Computed values

PtNiGe [P-62m, #189] | r²SCAN | ΔEf -0.34 eV atom⁻¹
ScCsO2 [P6_3/mmc, #194], treated as non-magnetic | PBE | ΔEf -2.52 eV atom⁻¹
H3OCl2 [C2/m, #12] | r2SCAN+D4 | volume 15.5 Å³ per atom
Rb2LiNiF6 [C2/m] | r2SCAN+U | mass density 3.73 g/cc | formation energy with respect to competing phases 63 meV/atom
PdBaLi2 [P4/nmm, #129] | PBE | mass density 3.89 g/cc | formation energy with respect to competing phases 80 meV/atom | E_coh 2.44 eV atom⁻¹ | density of states at the Fermi level 0.54 per eV per atom
Al2TiSnO6 [P-3] | r2SCAN+rVV10 | ΔEf -2.93 eV atom⁻¹
RhNi3CeB [P6/mmm, #191] | r²SCAN (remark: the magnetic order is undecided) | largest atom-resolved magnetic moment 0.46 Bohr magnetons | saturation magnetic polarisation Js 0.05 T | unsigned degree of spin polarisation at EF 30 % | min(E_non-FM) − EFM 0.0 meV per magnetic atom
raspite (lead tungsten oxide) | r²SCAN | net magnetic moment μ 0.00 Bohr magnetons per atom
Rb2Te2 [I4/mmm] | r2SCAN+rVV10 | net magnetic moment μ 0.00 Bohr magnetons per atom
WLiN2Cl4 [I-4, #82] | r2SCAN+U+rVV10 | mass density 3.60 g/cc | formation energy with respect to competing phases 110 meV/atom
Cs2Pb2Si2O7 [P-3m1] | HSE06 | computed bandgap 4.45 eV
Sn3PO4F3 [R3, #146] | PBE | net magnetic moment μ 0.00 Bohr magnetons per atom
barium metaphosphate [I-42d, #122] | r²SCAN | net magnetic moment μ 0.00 Bohr magnetons per atom
NaSbB2O6 [C2/c] | a learned potential, on a structure that the potential relaxed and DFT didn't | mean atomic volume of the structure optimised with a machine-learned potential and not with DFT 8.93 Å³ per atom | MLFF formation energy E_form of the MLFF-optimised structure without DFT re-optimisation -2.167 eV atom⁻¹ | MLP-predicted formation energy with respect to competing phases for a structure relaxed by the MLP only, without DFT 126 meV/atom
PdTeBr6 [C2/c, #15] | r2SCAN+rVV10 | volume 31.4 Å³ per atom
Tl2Ca2O5 [Cmcm], no spin | r²SCAN | computed minimum vertical gap between the valence and conduction bands 1.51 eV